compound & symmetry & case & theory & result \\
\hline
PtCu6 & R-3m & - & MEAM (force field) & elastic constant C11 257.1 GPa; elastic constant C12 115.1 GPa; elastic constant C13 60.07 GPa; elastic constant C33 309.5 GPa; elastic constant C44 16.48 GPa \\
ScNiGa4 & P21/m & - & DFT (r2SCAN) & lattice constant a 3.957 Å; lattice constant b 6.535 Å; lattice constant c 7.575 Å \\
In7GaSe8 & Cm & sheet, 2 layers & rVV10 & hole mass (harmonic mean over directions) 1.842 m_e \\
CsNa2H2F & Immm & neutral V_{F} defect, 30-atom cell & DFT-PBEsol & net spin moment of the cell 1 μB; largest spin moment on one atom 0.024 μB \\